Relaxed structures from a DFT study of an ordered monolayer of the carboxylic acid C7HF5O2 (R-COOH → RCOO* + ½ H2, R = pentafluorophenyl) on bare Al(111)

They can include metastable forms, forms that only their symmetry keeps from distorting, and reference structures, such as a clean host or a free molecule. Many lattices were held, and may come from another functional. Learned potentials proposed many of the starting structures, and made any amorphous part.

A slab (28 Al, 14 C, 10 F and 4 O atoms), relaxed in rev-vdW-DF2 with the first 14 atoms held:
56
Lattice="-9.8709 -2.4424 0 0 -4.8848 0 0 0 36" pbc="T T F"
Al -7.051 -5.699 1
Al -4.23 -5.699 1
Al -8.461 -3.257 1
Al -5.641 -3.257 1
Al -2.82 -3.257 1
Al 0 -3.257 1
Al -1.41 -0.814 1
Al -8.461 -6.513 3.303
Al -7.051 -4.071 3.303
Al -4.23 -4.071 3.303
Al -1.41 -4.071 3.303
Al -5.641 -1.628 3.303
Al -2.82 -1.628 3.303
Al 0 -1.628 3.303
Al -8.474 -4.913 5.606
Al -2.816 -4.91 5.581
Al -4.276 -2.472 5.588
Al -7.051 -2.425 5.609
Al -1.386 -2.412 5.606
Al -5.697 -4.855 5.681
Al -0.047 -4.858 5.664
Al -2.821 -3.278 7.829
Al -4.221 -5.784 7.861
Al -8.459 -3.297 7.861
Al -7.046 -5.786 8.147
Al -9.867 -5.698 8.155
Al -1.441 -0.834 8.243
Al -5.601 -3.32 8.261
O -6.871 -5.613 10.019
O -0.188 -3.443 10.025
O -5.665 -3.707 10.12
O -1.393 -0.467 10.109
C -6.229 -4.719 10.681
C -0.865 -4.321 10.673
C -6.13 -4.878 12.14
C -1.045 -4.127 12.121
F -9.45 -4.649 12.209
F -7.597 -1.913 12.192
F -2.624 -1.052 12.329
F -4.574 -3.054 12.391
C -6.84 -5.883 12.835
C -0.364 -3.112 12.831
C -1.873 -4.969 12.897
C -5.343 -4.019 12.938
C -6.814 -5.985 14.22
C -0.45 -2.99 14.213
C -1.97 -4.848 14.278
C -5.304 -4.121 14.324
F -7.538 -2.059 14.843
F -9.618 -4.469 14.851
C -1.254 -3.858 14.948
C -6.046 -5.102 14.977
F -4.549 -3.263 15.044
F -2.753 -0.813 14.979
F -6.016 -5.202 16.312
F -1.34 -3.74 16.279

A slab (28 Al, 14 C, 10 F and 4 O atoms), relaxed in rev-vdW-DF2 with the first 14 atoms held:
56
Lattice="-5.6405 -4.8848 0 1.4101 -7.3272 0 0 0 36" pbc="T T F"
Al -4.23 -10.584 1
Al -2.82 -8.141 1
Al 0 -8.141 1
Al -4.23 -5.699 1
Al -1.41 -5.699 1
Al -2.82 -3.257 1
Al 0 -3.257 1
Al -4.23 -8.956 3.303
Al -1.41 -8.956 3.303
Al -2.82 -6.513 3.303
Al 0 -6.513 3.303
Al -4.23 -4.071 3.303
Al -1.41 -4.071 3.303
Al 0 -1.628 3.303
Al -2.822 -9.747 5.605
Al -1.432 -7.322 5.625
Al -5.622 -4.91 5.601
Al -2.842 -4.923 5.617
Al -0.033 -4.874 5.642
Al -1.389 -2.455 5.603
Al -4.228 -7.332 5.739
Al -4.194 -10.63 7.864
Al 0.026 -8.17 7.905
Al -2.832 -3.279 7.875
Al -2.795 -8.185 8.132
Al -1.381 -5.723 8.083
Al -0.045 -3.273 8.141
Al -4.24 -5.694 8.302
O -2.898 -7.97 9.996
O -1.125 -5.579 9.994
O -0.186 -3.523 10.057
O -4.038 -6.025 10.165
C -0.596 -4.597 10.62
C -3.416 -7.02 10.686
F 0.232 -7.034 11.838
F -2.592 -9.411 12.094
C -0.407 -4.741 12.083
C -3.254 -7.092 12.15
F -3.891 -4.799 12.499
F -1.012 -2.47 12.513
C 0.005 -5.969 12.63
C -2.801 -8.273 12.782
C -3.496 -5.987 12.995
C -0.595 -3.667 12.969
C 0.235 -6.118 13.994
C -2.593 -8.344 14.157
C -0.387 -3.807 14.339
C -3.292 -6.048 14.37
F 0.64 -7.302 14.492
F -2.183 -9.496 14.721
C 0.036 -5.035 14.852
C -2.836 -7.229 14.957
F -3.5 -4.963 15.14
F -0.581 -2.768 15.172
F 0.251 -5.172 16.17
F -2.626 -7.287 16.281

A slab (28 Al, 14 C, 10 F and 4 O atoms), relaxed in rev-vdW-DF2 with the first 14 atoms held:
56
Lattice="-5.6405 -4.8848 0 1.4101 -7.3272 0 0 0 36" pbc="T T F"
Al -4.23 -10.584 1
Al -2.82 -8.141 1
Al 0 -8.141 1
Al -4.23 -5.699 1
Al -1.41 -5.699 1
Al -2.82 -3.257 1
Al 0 -3.257 1
Al -4.23 -8.956 3.303
Al -1.41 -8.956 3.303
Al -2.82 -6.513 3.303
Al 0 -6.513 3.303
Al -4.23 -4.071 3.303
Al -1.41 -4.071 3.303
Al 0 -1.628 3.303
Al -4.235 -7.368 5.576
Al 1.351 -7.309 5.649
Al -2.799 -4.893 5.584
Al -0.024 -4.929 5.628
Al -1.426 -2.42 5.621
Al -2.866 -9.771 5.651
Al -1.452 -7.347 5.739
Al -4.195 -5.745 7.776
Al -2.789 -3.258 7.916
Al 0.047 -3.328 7.905
Al -1.403 -5.697 8.122
Al -4.178 -10.616 8.247
Al 0.07 -8.227 8.168
Al -2.809 -8.193 8.273
O 0.363 -8.09 10.047
O -1.669 -5.817 10.001
O -4.219 -10.973 10.123
O -2.736 -7.81 10.146
C 0.925 -7.127 10.686
C -2.249 -6.748 10.671
F -2.642 -4.181 11.889
C -2.358 -6.55 12.131
F -0.167 -2.304 12.051
C 1.014 -7.247 12.156
F 0.786 -4.886 12.484
F -2.082 -8.882 12.586
C -2.492 -5.26 12.682
C -0.279 -1.177 12.78
C -2.276 -7.627 13.032
C 0.964 -6.118 12.996
C -2.537 -5.053 14.057
C -0.21 -1.304 14.165
C -2.301 -7.431 14.411
C 1.014 -6.234 14.382
F -2.712 -3.814 14.556
F -0.047 -2.515 14.732
C -2.435 -6.141 14.926
C 1.137 -7.494 14.97
F 0.913 -5.142 15.162
F -2.16 -8.473 15.251
F -2.471 -5.946 16.253
F -0.212 -0.283 16.306

A slab (32 Al, 14 C, 10 F and 4 O atoms), relaxed in rev-vdW-DF2 with the first 16 atoms held:
60
Lattice="-8.4608 4.8848 0 -2.8203 -4.8848 0 0 0 36" pbc="T T F"
Al -2.82 -3.257 1
Al -7.051 -0.814 1
Al -4.23 -0.814 1
Al -1.41 -0.814 1
Al -8.461 1.628 1
Al -5.641 1.628 1
Al -2.82 1.628 1
Al -7.051 4.071 1
Al -5.641 -1.628 3.303
Al -2.82 -1.628 3.303
Al -9.871 0.814 3.303
Al -7.051 0.814 3.303
Al -4.23 0.814 3.303
Al -1.41 0.814 3.303
Al -8.461 3.257 3.303
Al -5.641 3.257 3.303
Al -11.266 -0.004 5.641
Al -5.625 -0.003 5.643
Al -9.859 2.433 5.64
Al -4.218 2.434 5.64
Al -4.262 -2.424 5.722
Al -8.483 0.014 5.655
Al -2.844 0.014 5.656
Al -7.081 2.461 5.724
Al -2.754 -3.292 7.933
Al -7.03 -0.821 7.917
Al -1.393 -0.822 7.916
Al -5.571 1.594 7.936
Al -9.83 -0.811 8.247
Al -4.197 -0.806 8.252
Al -8.444 1.601 8.251
Al -2.798 1.6 8.254
O -5.444 -3.04 10.132
O -4.34 -1.063 10.133
O -8.28 1.851 10.13
O -7.129 3.803 10.127
C -4.911 -2.041 10.734
C -7.714 2.834 10.73
C -4.956 -2.02 12.21
C -7.741 2.855 12.207
F -8.389 -1.014 12.348
F -5.174 0.371 12.289
F -9.916 1.841 12.298
F -1.934 0.477 12.364
C -5.057 -0.814 12.928
C -8.832 2.341 12.931
C -4.897 -3.206 12.964
C -6.681 3.399 12.954
C -5.104 -0.79 14.318
C -8.874 2.377 14.32
C -6.702 3.426 14.345
C -4.929 -3.195 14.354
C -5.034 -1.983 15.038
F -8.47 -0.958 15.028
F -5.234 0.386 14.972
F -2.017 0.532 15.044
F -9.954 1.904 14.979
C -7.805 2.92 15.035
F -5.069 -1.966 16.379
F -7.838 2.957 16.375

A slab (32 Al atoms), relaxed in rev-vdW-DF2 with the first 16 atoms held:
32
Lattice="-8.4608 4.8848 0 -2.8203 -4.8848 0 0 0 36" pbc="T T F"
Al -2.82 -3.257 1
Al -7.051 -0.814 1
Al -4.23 -0.814 1
Al -1.41 -0.814 1
Al -8.461 1.628 1
Al -5.641 1.628 1
Al -2.82 1.628 1
Al -7.051 4.071 1
Al -5.64 -1.628 3.303
Al -2.82 -1.628 3.303
Al -9.871 0.814 3.303
Al -7.051 0.814 3.303
Al -4.23 0.814 3.303
Al -1.41 0.814 3.303
Al -8.461 3.257 3.303
Al -5.64 3.257 3.303
Al -7.043 -2.446 5.717
Al -4.223 -2.446 5.717
Al -11.274 -0.003 5.717
Al -8.454 -0.004 5.717
Al -5.633 -0.003 5.717
Al -2.813 -0.003 5.717
Al -9.863 2.439 5.717
Al -7.043 2.439 5.717
Al -2.833 -3.25 8.13
Al -7.064 -0.807 8.131
Al -4.244 -0.808 8.132
Al -1.424 -0.808 8.133
Al -8.475 1.635 8.133
Al -5.654 1.635 8.132
Al -2.835 1.635 8.134
Al -7.063 4.079 8.13

A slab (32 Al, 14 C, 10 F and 4 O atoms), relaxed in rev-vdW-DF2 with the first 16 atoms held:
60
Lattice="-2.8203 9.7696 0 -5.6405 0 0 0 0 36" pbc="T T F"
Al -5.641 1.628 1
Al -2.82 1.628 1
Al -4.23 4.071 1
Al -1.41 4.071 1
Al -5.641 6.513 1
Al -2.82 6.513 1
Al -7.051 8.956 1
Al -4.23 8.956 1
Al -4.23 0.814 3.303
Al -1.41 0.814 3.303
Al -5.641 3.257 3.303
Al -2.82 3.257 3.303
Al -7.051 5.699 3.303
Al -4.23 5.699 3.303
Al -5.641 8.141 3.303
Al -2.82 8.141 3.303
Al -4.259 2.447 5.618
Al -1.403 2.461 5.641
Al -5.672 4.89 5.622
Al -4.223 7.317 5.641
Al -7.09 7.359 5.634
Al -5.653 9.757 5.617
Al -5.616 0.032 5.703
Al -2.798 4.911 5.699
Al -2.866 1.599 7.906
Al -4.338 4.046 7.926
Al -5.725 6.512 7.92
Al -4.28 8.899 7.942
Al -5.69 1.617 8.28
Al -1.48 4.026 8.27
Al -2.934 6.481 8.318
Al -7.071 8.928 8.296
O -1.594 4.284 10.149
O -5.6 1.333 10.159
O -2.748 6.229 10.202
O -7.239 9.172 10.182
C -5.039 0.356 10.774
C -2.082 5.293 10.772
F -5.45 4.105 12.107
C -5.122 0.328 12.248
C -1.844 5.385 12.227
F -1.514 1.617 12.292
F -5.941 8.781 12.471
F -3.816 6.709 12.601
C -6.374 4.765 12.835
C -0.519 0.982 12.944
C -6.991 9.416 13.033
C -2.706 6.105 13.077
C -6.145 4.849 14.204
C -0.599 0.963 14.333
C -2.487 6.192 14.448
C -7.059 9.396 14.422
F -5.057 4.254 14.744
F -1.618 1.59 14.96
C -7.022 5.563 15.019
C -5.277 0.286 15.08
F -6.117 8.743 15.137
F -3.351 6.874 15.23
F -6.803 5.647 16.339
F -5.352 0.262 16.418

A slab (32 Al, 14 C, 10 F and 4 O atoms), relaxed in rev-vdW-DF2 with the first 16 atoms held:
60
Lattice="-7.0507 -2.4424 0 1.4101 -7.3272 0 0 0 36" pbc="T T F"
Al -5.64 -8.141 1
Al -2.82 -8.141 1
Al -4.23 -5.699 1
Al -1.41 -5.699 1
Al -5.641 -3.257 1
Al -2.82 -3.257 1
Al 0 -3.257 1
Al -1.41 -0.814 1
Al -4.23 -8.956 3.303
Al -5.64 -6.513 3.303
Al -2.82 -6.513 3.303
Al 0 -6.513 3.303
Al -4.23 -4.071 3.303
Al -1.41 -4.071 3.303
Al -2.82 -1.628 3.303
Al 0 -1.628 3.303
Al -5.633 -9.753 5.573
Al -4.215 -7.38 5.61
Al -1.425 -7.342 5.58
Al -5.655 -4.899 5.579
Al -2.812 -4.869 5.573
Al 0.049 -4.874 5.579
Al -1.394 -2.495 5.607
Al -4.181 -2.432 5.58
Al -4.237 -5.699 7.869
Al -1.383 -5.691 7.883
Al -5.613 -3.249 7.883
Al -1.417 -0.817 7.869
Al -5.636 -8.208 8.297
Al -2.785 -8.146 8.271
Al -2.817 -3.323 8.309
Al 0.036 -3.256 8.275
O -5.331 -8.044 10.178
O -3.071 -7.992 10.163
O -2.506 -3.165 10.19
O -0.247 -3.112 10.167
C -4.201 -7.784 10.73
C -1.376 -2.904 10.739
F -1.977 -6.252 11.775
F -6.165 -3.89 11.821
C -4.208 -7.122 12.053
C -1.379 -2.241 12.06
C -3.104 -6.37 12.506
F -3.644 -2.884 12.541
C -0.257 -1.527 12.532
F 0.606 -5.394 12.562
C -5.347 -7.124 12.883
C -2.53 -2.204 12.874
C -3.136 -5.67 13.708
C -0.284 -0.824 13.732
C -5.389 -6.426 14.086
F -2.067 -4.946 14.099
F -6.251 -2.573 14.137
C -2.568 -1.5 14.073
C -4.281 -5.689 14.499
C -1.443 -0.802 14.504
F -3.685 -1.499 14.829
F 0.557 -4.023 14.86
F -0.065 -7.435 15.653
F -4.318 -4.999 15.65

A slab (32 Al atoms), relaxed in rev-vdW-DF2 with the first 16 atoms held:
32
Lattice="-7.0507 -2.4424 0 1.4101 -7.3272 0 0 0 36" pbc="T T F"
Al -5.641 -8.141 1
Al -2.82 -8.141 1
Al -4.23 -5.699 1
Al -1.41 -5.699 1
Al -5.641 -3.257 1
Al -2.82 -3.257 1
Al 0 -3.257 1
Al -1.41 -0.814 1
Al -4.23 -8.955 3.303
Al -5.64 -6.513 3.303
Al -2.82 -6.513 3.303
Al 0 -6.513 3.303
Al -4.23 -4.071 3.303
Al -1.41 -4.071 3.303
Al -2.82 -1.628 3.303
Al 0 -1.628 3.303
Al -4.215 -7.335 5.605
Al -1.395 -7.335 5.605
Al -5.626 -4.893 5.605
Al -2.805 -4.893 5.606
Al 0.015 -4.893 5.606
Al -7.036 -2.45 5.605
Al -4.216 -2.451 5.605
Al -1.395 -2.45 5.605
Al -5.626 -8.15 8.043
Al -2.806 -8.15 8.043
Al -4.216 -5.707 8.043
Al -1.395 -5.707 8.045
Al -5.626 -3.265 8.042
Al -2.806 -3.265 8.043
Al 0.014 -3.265 8.043
Al -1.396 -0.822 8.043

A slab (32 Al atoms), relaxed in rev-vdW-DF2 with the first 16 atoms held:
32
Lattice="-2.8203 9.7696 0 -5.6405 0 0 0 0 36" pbc="T T F"
Al -5.641 1.628 1
Al -2.82 1.628 1
Al -4.23 4.071 1
Al -1.41 4.071 1
Al -5.641 6.513 1
Al -2.82 6.513 1
Al -7.051 8.956 1
Al -4.23 8.956 1
Al -4.23 0.814 3.303
Al -1.41 0.814 3.303
Al -5.641 3.257 3.303
Al -2.82 3.257 3.303
Al -7.051 5.699 3.303
Al -4.23 5.699 3.303
Al -5.641 8.141 3.303
Al -2.82 8.141 3.303
Al -2.834 0.016 5.678
Al -0.014 0.016 5.679
Al -4.243 2.458 5.678
Al -1.423 2.457 5.679
Al -5.653 4.9 5.678
Al -2.833 4.9 5.678
Al -7.064 7.343 5.679
Al -4.244 7.343 5.679
Al -5.656 1.646 8.093
Al -2.836 1.646 8.094
Al -4.245 4.088 8.094
Al -1.425 4.087 8.092
Al -5.655 6.531 8.094
Al -2.836 6.53 8.093
Al -7.066 8.972 8.093
Al -4.246 8.974 8.094

A slab (20 Al, 7 C, 5 F and 2 O atoms), relaxed in rev-vdW-DF2 with the first 10 atoms held:
34
Lattice="-7.0507 2.4424 0 0 -4.8848 0 0 0 36" pbc="T T F"
Al -2.82 -3.257 1
Al 0 -3.257 1
Al -4.23 -0.814 1
Al -1.41 -0.814 1
Al -5.64 1.628 1
Al -1.41 -4.071 3.303
Al -5.64 -1.628 3.303
Al -2.82 -1.628 3.303
Al 0 -1.628 3.303
Al -4.23 0.814 3.303
Al -4.212 -2.466 5.63
Al -1.444 -2.427 5.633
Al -5.633 -0.009 5.622
Al -0.021 -0.02 5.614
Al -2.784 0.017 5.712
Al -0.02 -3.265 7.916
Al -4.255 -0.874 7.955
Al -5.66 1.584 7.965
Al -2.862 -3.277 8.267
Al -1.405 -0.848 8.266
O -2.725 -3.549 10.148
O -1.516 -0.572 10.147
C -2.103 0.393 10.756
C -2.058 0.419 12.232
F -3.678 -2.685 12.402
F -0.424 -1.353 12.366
C -2.844 -3.568 12.988
C -1.233 -0.458 12.97
C -2.816 -3.552 14.379
C -1.198 -0.447 14.361
F -0.398 -1.308 15.025
F -3.584 -2.677 15.062
C -1.993 0.448 15.074
F -1.965 0.459 16.414

A slab (20 Al, 7 C, 5 F and 2 O atoms), relaxed in rev-vdW-DF2 with the first 10 atoms held:
34
Lattice="-7.0507 2.4424 0 0 -4.8848 0 0 0 36" pbc="T T F"
Al -2.82 -3.257 1
Al 0 -3.257 1
Al -4.23 -0.814 1
Al -1.41 -0.814 1
Al -5.64 1.628 1
Al -1.41 -4.071 3.303
Al -5.64 -1.628 3.303
Al -2.82 -1.628 3.303
Al 0 -1.628 3.303
Al -4.23 0.814 3.303
Al -4.253 -2.441 5.616
Al -1.409 -2.439 5.622
Al -0.042 -0.027 5.647
Al -2.834 -0.052 5.668
Al -5.622 -0.03 5.654
Al -2.853 -3.245 7.875
Al -0.025 -3.274 7.995
Al -5.683 1.614 7.988
Al -4.289 -0.867 8.336
Al -1.421 -0.862 8.341
O -3.992 -0.642 10.204
O -1.73 -0.643 10.211
C -2.862 -0.318 10.728
F -0.65 -3.505 11.489
C -2.878 0.567 11.909
C -1.79 -3.465 12.202
F -5.087 -0.109 12.554
C -4.031 0.711 12.711
C -1.865 -2.503 13.206
F -0.829 -1.674 13.437
C -4.112 -3.223 13.722
C -3.027 -2.381 13.966
F -5.22 1.766 14.479
F -3.1 -1.453 14.937

A slab (20 Al, 7 C, 5 F and 2 O atoms), relaxed in rev-vdW-DF2 with the first 10 atoms held:
34
Lattice="-7.0507 2.4424 0 0 -4.8848 0 0 0 36" pbc="T T F"
Al -2.82 -3.257 1
Al 0 -3.257 1
Al -4.23 -0.814 1
Al -1.41 -0.814 1
Al -5.64 1.628 1
Al -1.41 -4.071 3.303
Al -5.64 -1.628 3.303
Al -2.82 -1.628 3.303
Al 0 -1.628 3.303
Al -4.23 0.814 3.303
Al -0.016 -4.877 5.624
Al -1.392 -2.464 5.65
Al -4.228 -2.429 5.63
Al -2.856 -0.019 5.646
Al -5.65 -0.046 5.662
Al -5.666 1.646 7.891
Al -2.838 -3.244 7.996
Al -1.439 -0.808 7.991
Al -0.049 -3.243 8.342
Al -4.238 -0.783 8.3
O -6.784 -0.917 10.225
O -4.519 -0.842 10.188
C -5.639 -1.032 10.785
F -0.37 -0.551 11.88
C -5.587 -1.48 12.195
C -6.472 -2.461 12.677
F -3.74 -0.044 12.702
C -4.592 -1.023 13.076
C -6.357 1.908 13.965
C -4.476 -1.516 14.371
F -0.137 -1.511 14.387
C -5.357 -2.504 14.815
F -3.531 -1.037 15.201
F -5.242 -3.001 16.057
